Simulation summary

When Hg on Ge's site in rutile GeO2 (P42/mnm) (charge 0, spin 1, about D2h symmetry, nucleus: Ge with 6 O at 1.84 to 1.91 Å, 3.49 Å from the atom with the most spin, mean of 4 alike) is calculated with DD-PBE0 on HSE06 geometries (remark: the isotropic part lacks core polarization), the a_iso(⁷³Ge) is 1.28 MHz and the ⁷³Ge axial hyperfine parameter b (defined by A∥ = a + 2b) is -0.18 MHz.
When 2H-MoS₂ (space group P63/mmc) with Fe replacing 4.17% of the Mo atoms (7.7×10²⁰ cm⁻³) (bulk layered crystal, periodic neutral dopants, undoped r2SCAN+rVV10 lattice, site symmetry mm2, no SOC) is calculated with r2SCAN on r2SCAN+rVV10 geometries (remark: not checked against measurements; another form is close in energy, and other methods may prefer it), the mean energy of the minority-spin Fe d level in the conduction band above the valence band edge is 1.04 eV, the minority-spin Fe d resonant band minimum in the conduction band relative to the VBM is 0.49 eV, the upper band edge of the Fe d level (minority spin) in the CB above the VB edge is 1.56 eV, the electron occupancy of the spin-down (minority) Fe d level in the conduction band is 0.0 % and the share on Fe of the minority-spin Fe d level in the conduction band is 46 %.
We ran PBEsol at r2SCAN's lattice on a complex of nitrogen on the phosphorus site and silicon on the gallium site (N_P–Si_Ga) in GaP (gallium phosphide) (charge -1, Cs symmetry, local vibrational mode: the 2nd highest of 8) and found that its harmonic vibrational frequency (64-site supercell, single k-point) is 568 1/cm.
We ran PBEsol ΔSCF on r2SCAN+rVV10 geometries on a C atom (in C2H3O2; bonded to 2 O and C) of reacted acetic acid (split into C2H3O2 (on Sn) and H (on O)) on bare rutile-phase SnO₂ (110) substrate (surface coverage 0.78 nm⁻²) (remark: not checked against measurements; other products may be lower; less sure, as electrons probably drifted into a level that the hole pulls down) and found that its C 1s core-level shift (CLS) from the line of C with bonds to 2 O and to C in gas-phase AcOH is -0.22 eV.